According to RPBE-D3(0) on r2SCAN+rVV10 geometries, one F atom on free-standing graphene with a six-atom hole (one ring) whose 6 rim atoms are replaced by N (where it lands) has a net spin magnetisation of 0.85 μ_B.
According to DFT-r2SCAN, the Ge-doped (10-12)[1-210] symmetric tilt GB in hcp Ru (solute concentration at the boundary of 1 atom/0.69 nm²) (remark: only its sign was checked against measurements) has a Rice-Wang strengthening energy per solute atom (positive = strengthening, negative = embrittling), solute in its most stable site on either fracture surface of -1.49 eV and a change in work of separation per unit area (solute at its most stable site on either fracture surface) of -0.35 J m⁻².